First-principles data

At the ωB97M-V//r2SCAN+rVV10 with a CCSD(T) cluster correction level, the reaction O-H* + Si2Cl6 → O-Si(SiCl3)Cl2* + HCl (first ligand exchange; SiCl3 = trichlorosilyl) on α-cristobalite SiO2(101) surface with a single-silanol density of 4.9 nm⁻² (1.63 nm² cell) (remark: not checked against measurements) shows a ΔE_ads before reaction (negative if bound) of -0.65 eV, an overall reaction energy, from separated reactants to separated products of -0.69 eV, an energy of the adsorbed products relative to the separated reactants, before desorption of -0.84 eV and a desorption energy of the gas-phase product of 0.14 eV.
At the r2SCAN+rVV10 level, the reaction Ge2H6(g) → GeH3* + GeH3* (dissociative adsorption) at the two atoms of one dimer (bare Si and bare Si) on otherwise hydrogen-terminated Si(001) 2x1 surface (2.36 nm² cell) (remark: not checked against measurements) shows a ΔE_ads before reaction (negative if bound) of -0.52 eV and a reaction energy relative to the separated reactants of -2.68 eV.